First-principles data

r2SCAN+U gives K2NiPtF6 [P4/m, tetragonal] a formation energy of -2.22 eV/atom.
HSE06 predicts that Li2Be(NH2)4 [C2, monoclinic] has a formation energy of -0.55 eV/atom.
r2SCAN gives BaLaScO4 [Cmcm, orthorhombic] a formation energy of -3.56 eV/atom.
r2SCAN+rVV10 predicts that Fe5GeTe2 [Cm] has a formation energy of -0.02 eV/atom.
r2SCAN+U predicts that MnSO4 [I-42m, tetragonal] has a formation energy of -1.79 eV/atom. In experiments on MnSO4 (Cmcm), the formation enthalpy is -254.6 kcal/mol (298 K, evaluated from literature data).
r2SCAN+U predicts that AgMoO2F4 [P1, triclinic] has a formation energy of -1.95 eV/atom.
B3LYP gives rock-salt CsF [Fm-3m] a formation energy of -2.82 eV/atom. In the lab, it shows a formation enthalpy of -132 kcal/mol (298 K).
r2SCAN+U+rVV10 gives AgNiCl4 [P2/m, monoclinic] a formation energy of -0.73 eV/atom.
r2SCAN predicts that Ce2W9O27 [Cmmm, orthorhombic] has a formation energy of -2.52 eV/atom.
r2SCAN predicts that Zr5Nb9C4 [P4mm, tetragonal] has a formation energy of -0.44 eV/atom.
r2SCAN+U gives Na3MoCl6 [P-31c, trigonal] a formation energy of -1.78 eV/atom.
HSEsol gives Cd2TeS [Pna21] a formation energy of -0.63 eV/atom.
r2SCAN gives MoMnB2 [I41md, tetragonal] a formation energy of -0.47 eV/atom.
r2SCAN+U predicts that FeMoF6 [I4/m, tetragonal] has a formation energy of -2.71 eV/atom.
r2SCAN+rVV10 gives K2GdInSe4 [I-42m, tetragonal] a formation energy of -1.45 eV/atom.
r2SCAN gives K4PdSn4 [I222, orthorhombic] a formation energy of -0.38 eV/atom.